{"compound": "Sr2MgZn3In4 intermetallic", "space_group": "P-4m2, tetragonal", "method": "r²SCAN", "ΔHf [eV atom⁻¹]": -0.37}
{"compound": "InGa14Sn", "space_group": "Amm2", "method": "r²SCAN", "EFG tensor eigenvalue Vzz for In [×10²¹ V/m²]": 3.99, "asymmetry parameter η of the In EFG tensor": 0.45, "In quadrupolar coupling constant CQ (absolute value) [MHz]": 74.4, "frequency of the uppermost In NQR line [MHz]": 12.2, "EFG tensor eigenvalue Vzz for Sn [×10²¹ V/m²]": -4.46, "asymmetry parameter η of the Sn EFG tensor": 0.50}
{"compound": "Tl2BaP4O12", "space_group": "I-4, tetragonal", "method": "r²SCAN", "V/N [Å3/atom]": 16.5}
{"compound": "Sc8Si3Te4Se", "space_group": "R-3m, rhombohedral", "method": "r²SCAN", "DOS(EF) (with SOC) [per eV per atom]": 0.33}
{"compound": "Mn3Ta2S8 (manganese tantalum sulfide)", "space_group": "Pbam, orthorhombic", "method": "r²SCAN", "EFG tensor eigenvalue Vzz for Ta [×10²¹ V/m²]": -12.5, "asymmetry parameter η of the Ta EFG tensor": 0.09, "Ta quadrupolar coupling constant CQ (absolute value) [MHz]": 956, "frequency of the uppermost Ta NQR line [MHz]": 205}
{"compound": "Y2Ir4CuSi3 (yttrium iridium copper silicide)", "space_group": "P-4m2, tetragonal", "method": "r²SCAN", "V/N [Å3/atom]": 16.6}
{"compound": "Cr3(P2O7)2", "space_group": "P-1", "method": "r2SCAN+U shifted to the HSE06 gap", "refractive index at 589 nm for light polarized at 32° to b": 1.75, "RI at 589 nm (vibration direction 23° from a)": 1.77, "n (λ = 589 nm, E at 40° to c)": 1.79}
{"compound": "GeSb4Se7", "space_group": "P-3m1", "method": "r2SCAN+SOC", "SOC-induced valence-band spin splitting [meV]": 0.00, "linear-in-k valence-band spin-splitting parameter [eV Å]": 0.00, "spin-splitting energy ΔE (CB) [meV]": 0.00, "spin-splitting parameter α of the conduction band [eV Å]": 0.00}
{"compound": "MoMnFe2 intermetallic", "space_group": "F-43m, cubic", "method": "r2SCAN+SOC", "manganese orbital moment m_orb for S ∥ a [μB]": 0.011}
{"compound": "Y2BiH3 (yttrium bismuth hydride)", "space_group": "C2/m, monoclinic", "method": "r²SCAN", "⟨q_Bader⟩(Y) [e]": 1.81, "⟨q_Bader⟩(Bi) [e]": -1.52, "⟨q_Bader⟩(H) [e]": -0.70}
{"compound": "C5H6N4O4", "space_group": "P2_1/c, monoclinic", "method": "r2SCAN+rVV10", "C 2p electron count per atom (filled states)": 2.9, "occupied C 2p band center relative to the valence band maximum [eV]": -4.46, "H 1s electron count per atom (filled states)": 0.7, "occupied H 1s band center relative to the valence band maximum [eV]": -5.70, "O 2p electron count per atom (filled states)": 4.4, "occupied O 2p band center relative to the valence band maximum [eV]": -2.58}
{"compound": "Tl3US4", "space_group": "Cmmm", "method": "r2SCAN+rVV10", "modulus of rigidity (G) [GPa]": 19.3, "tensile modulus [GPa]": 49.6, "Poisson's coefficient ν": 0.28, "ρ_calc [g cm⁻³]": 7.31, "K [GPa]": 37.7, "elastic anisotropy index Aᵁ": 0.65}
{"compound": "Ca4SnSb (calcium tin antimonide)", "space_group": "P4/mmm, tetragonal", "method": "r²SCAN", "ħω_p (intraband, unscreened) [eV]": 2.40, "lowest principal unscreened plasma frequency [eV]": 2.33, "lowest plasmon energy [eV]": 0.78, "width Δ(ħω) of the transparency band above the plasmon [eV]": 0.31, "solar absorptance at zero transmittance [%]": 70, "visible light transmission (VLT) through a 10 nm film [%]": 46}
{"compound": "PtAu6Zn10", "space_group": "P-31m", "method": "r²SCAN", "V/N [Å3/atom]": 15.8}
{"compound": "C6H12F6N2OSi", "space_group": "P2_1, monoclinic", "method": "r2SCAN+rVV10", "⟨q_Bader⟩(N) [e]": -1.19, "⟨q_Bader⟩(H) [e]": 0.41, "⟨q_Bader⟩(Si) [e]": 3.41, "⟨q_Bader⟩(C) [e]": 0.09, "⟨q_Bader⟩(O) [e]": -1.25, "⟨q_Bader⟩(F) [e]": -0.86}
{"compound": "MgNbTeO6", "space_group": "P-31c, trigonal", "method": "r²SCAN", "O 2p electron count per atom (filled states)": 5.0, "occupied O 2p band center relative to the Fermi level [eV]": -4.66}
{"compound": "La3OS2", "space_group": "P-3m1, trigonal", "method": "r²SCAN", "⟨q_Bader⟩(La) [e]": 1.53, "⟨q_Bader⟩(O) [e]": -1.48, "⟨q_Bader⟩(S) [e]": -1.55}
{"compound": "NbCrNi6 intermetallic", "space_group": "Pmm2, orthorhombic", "method": "r²SCAN", "fractional change in magnetic moment per fractional change in volume": 1.56, "K [GPa]": 211}
{"compound": "CaMgAuAl intermetallic", "space_group": "Cmc2_1, orthorhombic", "method": "r²SCAN", "⟨q_Bader⟩(Ca) [e]": 1.36, "⟨q_Bader⟩(Mg) [e]": 1.36, "⟨q_Bader⟩(Au) [e]": -3.01, "⟨q_Bader⟩(Al) [e]": 0.29}
{"compound": "NaVF4 (sodium vanadium fluoride)", "space_group": "P2_1/c, monoclinic", "method": "r2SCAN+U", "total magnetic moment per atom [μ_B/atom]": 0.00}
{"compound": "Pt2O2F3", "space_group": "C2/c, monoclinic", "method": "r²SCAN", "single-crystal elastic constant C46 [GPa]": -10.7}
{"compound": "CaLaTe2", "space_group": "P4/mmm", "method": "r2SCAN+rVV10", "ħω_p (intraband, unscreened) [eV]": 3.89, "lowest principal unscreened plasma frequency [eV]": 3.73, "lowest plasmon energy [eV]": 13.73, "solar absorptance at zero transmittance [%]": 66, "visible light transmission (VLT) through a 10 nm film [%]": 86, "hyperbolic window width [eV]": 0.00}
{"compound": "Y-124 (Ba2YCu4O8)", "method": "r²SCAN", "total magnetic moment per atom [μ_B/atom]": 0.00}
{"compound": "NbCo5", "space_group": "F-43m", "method": "r²SCAN", "imaginary part of the interband dielectric function at 3 eV": 22, "imaginary part of the interband dielectric function at 5 eV": 8.6}